Simulation summary

C (space group Fd-3m, No. 227), complex of a substitutional O atom and a substitutional O atom, charge -2, C2h symmetry, atom: the other of the defect's two O, with 2 C as neighbours by r2SCAN meta-GGA => on-site force constant (stiffest axis, with all other atoms held) 55.4 eV/Å², on-site force constant (middle axis, with all other atoms held) 36.2 eV/Å², on-site force constant (softest axis, with all other atoms held) 11.8 eV/Å²
hydrolysis of SiH(GeH3)2–GeH3 (a cluster mimicking SiGe) at the Si–Ge bond promoted by NH3(aq), 3 additional explicit water molecules, 1 M etchant, direct pathway without adduct formation by LC-ωPBE-D3(BJ)/SMD//B3LYP-D4 (remark: this method missed its lab check; ωB97M-V's barriers for Ge and SiGe are far above those from measured etch rates) => Gibbs energy barrier at 25 °C (largest rise from the reactants or any minimum reached first) 83.2 kJ/mol, log10 of the Eyring rate per bond in s⁻¹ (25 °C, 1 mol/L of etchant) -1.8
amorphous InGaO_x (In/Ga = 1/1), O atom (bonded to 2 In and 1 Ga at 1.81 to 2.17 Å) (the lower in coupling of 2 such), quenched, defect-free, sample ID 7 by r2SCAN meta-GGA (remark: such values missed their lab check; a learned potential made the glass) => quadrupole coupling C_Q of ¹⁷O 4.39 MHz, field-gradient asymmetry η 0.60
perovskite BaTiO3 with 4 Ba replaced by La and 4 Ti by Al in a supercell of 8 formula units, one SQS supercell, zero stress, Cc symmetry, apc ≤ bpc ≤ cpc by DFT-LDA (remark: not checked against measurements; includes local shifts around the defects) => mean polar displacement of Ti along a 0.001 Å, mean polar displacement of Ti along b 0.001 Å, mean polar displacement of Ti along c 0.005 Å, ionic polarization from formal charges 1.0 μC/cm²
m-ZrO2, complex of Zr-site Ta and Zr-site Sc, q = 0 by r2SCAN meta-GGA => Bader charge of O (one atom 1.2 Å from the defect's centre) -1.26 e, Bader charge of O (one atom 1.4 Å from the defect's centre) -1.31 e, Bader charge of O (one atom 2.5 Å from the defect's centre) -1.25 e, Bader charge of O (one atom 2.7 Å from the defect's centre) -1.36 e, Bader charge of O (one atom 2.8 Å from the defect's centre) -1.34 e, Bader charge of O (one atom 2.9 Å from the defect's centre) -1.36 e
luzonite Ga3AlAs4, Cu interstitial, chemically ordered alloy, elemental reservoirs (Δμi = 0 for all species) by r2SCAN with HSE06 band edges (remark: a lower state may be missing; not checked against measurements) => formation energy with Fermi level in mid gap 1.62 eV, most stable charge with Fermi level in mid gap 1 e
galena (PbS), Pb-site Er, chemical potentials referenced to the elemental phases by r2SCAN+rVV10 with HSE06 band edges (remark: the guest's 4f shell is frozen; not checked against measurements) => formation energy with Fermi level in mid gap -4.14 eV, most stable charge with Fermi level in mid gap 1 e
reaction Rh(MeCp)(chd)(g) + 33/4 O2(g) → Rh(s) + C6H6(g) + 6 CO2(g) + 9/2 H2O(g), chd: 1,3-cyclohexadiene by ωB97M-V with measured sublimation enthalpies (remark: this method missed its lab check) => reaction enthalpy at 298 K -36.63 eV
ferroelectric orthorhombic HfO2, complex of interstitial O and Hf-site Si, charge -1, spin 1/2, about C1 symmetry, nucleus: Hf with 7 O at 2.03 to 2.21 Å, 3.42 Å from the atom with the most spin by r2SCAN on HSE06 geometries (remark: this charge is never the stable one; the electron may be partly the host's own; the isotropic part lacks core polarization) => isotropic ¹⁷⁷Hf hyperfine coupling a -10.2 MHz, axial ¹⁷⁷Hf hyperfine coupling b (A∥ = a + 2b) 1.29 MHz
bare Ge(100) in the p(2×2) buckled-dimer reconstruction, N atom (in C2H6N; bonded to 2 C, and to Ge of the surface) of the adsorbed product of the step Hf(NMe2)3* → Hf(NMe2)2* + NMe2* (earlier: Hf(NMe2)4 dissociates at its bond to NMe2), surface coverage 0.78 nm⁻² by PBEsol ΔSCF on r2SCAN+rVV10 geometries (remark: not checked against measurements; the product may have lower forms) => core-level N 1s binding-energy shift (relative to N bonded to 2 C and Hf in gaseous Hf(NMe2)4) -0.30 eV
extra Ni atom in phosphosilicate glass with one P to eight Si, charge state +2, EF at midgap, averaged over the lowest-energy site of each cell by r2SCAN+rVV10 on r2SCAN geometries (remark: not checked against measurements; the glass is a bond-switching model) => solution energy (against bulk Ni) 3.25 eV, solution energy (against a free Ni atom) -1.59 eV
an extra Ba atom in amorphous Si2N2O, mean over cells' lowest sites by r2SCAN meta-GGA (remark: not checked against measurements; a learned potential made the glass; the guest binds to a flaw of the glass in some cells; a charge between them is left out, as it didn't stay on the guest) => transition level above valence band (+2/0) 1.68 eV
pristine W(110), surface W atom (bonded to 10 W, and to N and Zr of the adsorbate; 0.1 Å above the adsorbate-free surface's top heavy atom) beside intact adsorbed ZrCp(NMe2)3, surface coverage 0.88 nm⁻² by r2SCAN ΔSCF on r2SCAN+rVV10 geometries (remark: its lab check passed, but had no case like this; partly dissociated, with a bond stretched by over 18%) => core-level W 4f7/2 binding energy (from the Fermi level, calibrated to one measured line) 31.15 eV, core-level W 4f7/2 binding-energy shift (relative to the substrate's own line) -0.24 eV, initial-state part of the W 4f7/2 shift (relative to the substrate's own line) -0.12 eV, final-state (screening) part of the W 4f7/2 shift (relative to the substrate's own line) -0.12 eV
H interstitial in amorphous In-W-O (In:W = 14:1), N = 156 atoms, sample 2 by HISS (remark: a learned potential made the glass; the activation energy is too high, to judge by measurements on In-Ga-Zn oxides) => long-range migration barrier from the deepest site (charge +1) 1.15 eV
amorphous InZnO_x (In/Zn = 1/5), Zn atom (bonded to 4 O; 3.71 Å from the defect) at interstitial H (charge -1; as H on metal; nearest metals Zn at 1.7 Å, Zn at 1.8 Å, Zn at 2.2 Å, Zn at 2.7 Å and Zn at 2.7 Å) by r2SCAN meta-GGA (remark: such values missed their lab check; a learned potential made the glass; usually not the lowest form at this charge) => quadrupole coupling C_Q of ⁶⁷Zn 16.7 MHz, field-gradient asymmetry η 0.74
TiN(001)/monoclinic HfO2(010)/TiN(001) capacitor with excess oxygen (7.5 atoms/nm²), O atom (bonded to 2 Ti at 1.92 to 1.94 Å and 1 Hf at 2.10 Å; bonded to the added Ti; 2.0 Å into the monoclinic HfO2(010) from the electrode's outer plane) at Ti on Hf's site (2.9 Å into the monoclinic HfO2(010) from the electrode's outer plane) in a stack by PBEsol ΔSCF on r2SCAN geometries (remark: atoms' shifts narrowly missed their lab check; one small model of the interface) => core-level O 1s binding-energy shift (relative to the same atom without the defect) 0.05 eV, initial-state part of the O 1s shift (relative to the same atom without the defect) 0.25 eV, final-state (screening) part of the O 1s shift (relative to the same atom without the defect) -0.20 eV
Ru(0001), with a quarter layer of O in hcp hollows (2×2), band of the antisymmetric Ru-O stretch of O bonded to Al and three Ru (one mode per cell) at the reacting site after the step AlMe3 → AlMe2* + Me*, 1.0 nm² cell by DFT (PBEsol) (remark: not checked against measurements; the product may have lower forms) => infrared intensity (per cell, field normal to the surface) 0.1 km/mol
AuAl2 (space group Fm-3m, No. 225), Ta impurity, chemical potentials bounded by the elemental phases or spontaneous vacancy formation, competing compounds not considered by PBEsol on r2SCAN geometries (remark: the same calculation in r2SCAN missed its lab check) => equilibrium activation energy of diffusion by Al vacancies, from its most stable site (Au-rich) 2.34 eV, equilibrium activation energy of diffusion by Al vacancies, from its most stable site (Al-rich) 3.02 eV
C vacancy decorated with H near the interface of a SiO2 overlayer on the polar faces of 4H-SiC, at a depth of 3.8 Å in 4H-SiC, measured from interface 1 between its Si face (0001) and SiO2 by r2SCAN meta-GGA (remark: one site in one model; the passivant doesn't stay bonded at the defect; not checked against measurements) => binding energy (positive if bound) relative to a free H atom (charge -1 before and after) 2.75 eV, binding energy (positive if bound) relative to a free H atom (Fermi level at the CBM of 4H-SiC) 2.36 eV
Ti2CN (space group I41/amd, No. 141), vacancy-mediated migration of K, alloy with ordered site occupancy, diffusing atom at a Ti lattice site, forming a pair with a missing Ti atom by r2SCAN meta-GGA (remark: not checked against measurements; activation energies built on it missed their lab check) => migration barrier (in all three dimensions) 4.59 eV, top of the highest hop in which the guest moves (above the lowest guest-vacancy pair) 2.66 eV
amorphous Si2N2O with 1.7 × 10¹⁴ NH2/cm², 3.4 × 10¹⁴ OH/cm² and 3.4 × 10¹⁴ NH/cm², etch step (*O)Si(OH)3 + H2O(g) → *OH + Si(OH)4(g) (H2O breaking the last Si-O back bond; once the site has reacted with 2 H2O), surface Si with pre-reaction bonds to O of 1.62, 1.62, 1.63 and 1.63 Å, of which the 1.62 Å one breaks, lateral cell area 1.18 nm² by r2SCAN+rVV10 (remark: its edge-sharing tetrahedra may be unusually reactive; one patch of a glass that a learned potential made; one site of one small amorphous model; the surface is metastable, as it has a lower form) => highest occupied level of the slab (after the step, with any gaseous product gone, relative to vacuum) -6.07 eV, lowest unoccupied level of the slab (after the step, with any gaseous product gone, relative to vacuum) -1.59 eV, change in the cell's outward dipole (after the step, with any gaseous product gone, from the surface before the step) -0.14 e Å
bare GaAs(110), surface Ga atom (bonded to 2 As, and to 2 O of the adsorbate; 0.3 Å below the adsorbate-free surface's top heavy atom) beside intact adsorbed RuO4, coverage 0.74 per nm² by PBEsol ΔSCF on r2SCAN+rVV10 geometries (remark: its lab check passed, but had no case like this; partly dissociated, with a bond stretched by over 18%; a bond of the surface opens) => core-level Ga 2p3/2 binding-energy shift (relative to the substrate's own line) -0.06 eV
substitutional Al at a Si site of the coincidence interface joining Si-terminated NiSi2(111) to O-terminated alpha-quartz SiO2(0001), 0.88 nm² of interface per solute atom, surface cell ratio 7:4, relative rotation 19.1°, residual SiO2 strain 2.4% / 2.4% by r2SCAN meta-GGA (remark: this method missed its lab check; an idealized interface, with no sites tried inside the SiO2; the partner has distorted; the conductor would break within itself first; the bare oxygen-rich face may have a lower form) => Rice-Wang change in the work of separation per solute atom (negative if embrittling) (solute on the NiSi2 fracture surface) 0.63 eV, change in the work of separation per area (solute on the NiSi2 fracture surface) 0.11 J/m²
bare Ti(0001), ordered monolayer of the amine C18H39N (R-NH2 → RNH2*, R = octadecyl) by optB88-vdW on rev-vdW-DF2 geometries (remark: this kind of calculation missed its lab check; r2SCAN+rVV10's magnetism here may be an artefact; at one density or more, without spin, though the layer may be magnetic) => packing density with the lowest energy per molecule (out of 3.85, 4.49 and 5.39) 3.85 molecules/nm²